Computed values

With r²SCAN ΔSCF on HSE06 geometries, we obtain for a Ga atom (bonded to 3 N at 1.95 to 2.00 Å; 1.9 Å from the defect's centre; 3.5 Å into the GaN from the interface at the Ga face (0001) of GaN) at an N vacancy (charge 0; spin moment 1 μB; 4.2 Å into the GaN from the interface at the Ga face (0001) of GaN) in a stack of Al0.25Ga0.75N coherently grown on (0001)-oriented GaN (remark: atoms' shifts narrowly missed their lab check; one small model of the interface; the alloy is an ordered stand-in; the mean of any spin-split line) a core-level Ga 2p binding-energy shift (relative to the mean line inside the GaN without the defect) of -0.22 eV.